Simulation summary

Al3AsSb2 (P6_3mc) / HSEsol / effective mass of electrons 0.14 m_e
SbSeO (C2), sheet, 2 layers / PBEsol / effective mass of electrons 0.54 m_e
CsLiPbSe2 (C2/m) / PBEsol / effective mass of electrons 0.48 m_e
Sr8Te3SeH8 (C2/m) / BEEF-vdW (remark: doubtful) / effective mass of electrons 0.44 m_e
Ba4PBiO (I4mm) / HSE06 / effective mass of electrons 0.26 m_e
B2TeSeS2 (P-1) / r2SCAN (remark: doubtful) / effective mass of electrons 1.68 m_e
Cd4HgS4Se (R3m) / r2SCAN / effective mass of electrons 0.10 m_e
Na3LiC2O6 (P-6m2) / r2SCAN / effective mass of electrons 0.67 m_e
LuScS2Br2 (Pmm2) / HISS / effective mass of electrons 2.01 m_e
CdZn2STe2 (Imm2) / PBEsol / effective mass of electrons 0.09 m_e
YGaI4 (C2/m), nanosheet, layer count 1 / HISS (remark: doubtful) / effective mass of electrons 0.63 m_e
AcScTeO6 (P312) / LDA / effective mass of electrons 0.51 m_e
K2NiTe2 (C2/m) / PBEsol (remark: doubtful: the gap is so narrow that the bands may be inverted) / effective mass of electrons 0.47 m_e
ZrSe2 (R-3m), nanosheet, 3 monolayers / rVV10 (remark: doubtful) / effective mass of electrons 0.36 m_e
LiZnCdGaSe4 (I-4) / PBEsol+U / effective mass of electrons 0.15 m_e
CsRb3Br4F4 (Amm2) / r2SCAN / effective mass of electrons 1.36 m_e